Computed values

## Li2Cu2NpSe4 (C2/m, #12)
r2SCAN results
valence-band separation Ev1 − Ev2 within the VBM spin channel: 0.08 eV

## NaRu(PO4)2 (R-3)
r2SCAN results
valence-band separation Ev1 − Ev2 within the VBM spin channel: 0.19 eV

## NiFe2Cl8 (C2/m, #12)
r²SCAN+U+rVV10 results
valence-band separation Ev1 − Ev2 within the VBM spin channel: 0.00 eV

## NaTiF4 (Pbcn, #60)
r²SCAN+U results
valence-band separation Ev1 − Ev2 within the VBM spin channel: 0.00 eV

## PbTiF5 (C2/c, #15)
r²SCAN+U results
valence-band separation Ev1 − Ev2 within the VBM spin channel: 2.75 eV

## Co2(AsO4)(OH) (Pnnm, #58)
r²SCAN+U results
valence-band separation Ev1 − Ev2 within the VBM spin channel: 0.21 eV

## GdErH2I4 (P-6m2)
r²SCAN+rVV10 results
valence-band separation Ev1 − Ev2 within the VBM spin channel: 0.23 eV

## Tl2SrNpS4 (P2/m, #10)
r²SCAN+rVV10 results
valence-band separation Ev1 − Ev2 within the VBM spin channel: 0.36 eV

## AcNiF6 (C2/m, #12)
r²SCAN+U results
valence-band separation Ev1 − Ev2 within the VBM spin channel: 0.99 eV
ΔE to VB top of opposite spin: 0.91 eV

## MnSc2TiO6 (P21/c, #14)
r²SCAN+U results
valence-band separation Ev1 − Ev2 within the VBM spin channel: 0.00 eV

## CuSbBO5 (C2/c, #15)
r2SCAN results
valence-band separation Ev1 − Ev2 within the VBM spin channel: 0.14 eV

## LiBa2UTe5 (Cmc21, #36)
r²SCAN+rVV10 results
valence-band separation Ev1 − Ev2 within the VBM spin channel: 0.14 eV

## RbTlBiBr6 (P312, #149)
r²SCAN+rVV10 results
valence-band separation Ev1 − Ev2 within the VBM spin channel: 0.99 eV

## CsCuCdCl6 (P312, #149)
r²SCAN+rVV10 results
valence-band separation Ev1 − Ev2 within the VBM spin channel: 0.00 eV

## TlCuBr5 (C2/c, #15)
r²SCAN+rVV10 results
valence-band separation Ev1 − Ev2 within the VBM spin channel: 0.11 eV

## AgGa2Br8 (C2/m, #12)
r²SCAN+rVV10 results
valence-band separation Ev1 − Ev2 within the VBM spin channel: 0.15 eV

## Rb2FeSnBr6 (Immm)
r²SCAN+U+rVV10 results
valence-band separation Ev1 − Ev2 within the VBM spin channel: 0.32 eV

## Rb4IrO4 (C2/m)
r2SCAN results
valence-band separation Ev1 − Ev2 within the VBM spin channel: 0.51 eV

## RbK2CrF6 (P21/c, #14)
r²SCAN+U results
valence-band separation Ev1 − Ev2 within the VBM spin channel: 0.00 eV
ΔE to VB top of opposite spin: 2.23 eV

## GdCmZr2O7 (Imma, #74)
r2SCAN results
valence-band separation Ev1 − Ev2 within the VBM spin channel: 0.36 eV

## Cu2FeAsO6 (P1, #1)
r²SCAN+U results
valence-band separation Ev1 − Ev2 within the VBM spin channel: 0.14 eV

## PdCrF6 (R-3, #148)
r²SCAN+U results
valence-band separation Ev1 − Ev2 within the VBM spin channel: 0.14 eV

## MgVO2 (Fd-3m)
r²SCAN+U results
valence-band separation Ev1 − Ev2 within the VBM spin channel: 0.03 eV

## Na2DyPuO6 (R3)
r2SCAN results
valence-band separation Ev1 − Ev2 within the VBM spin channel: 0.01 eV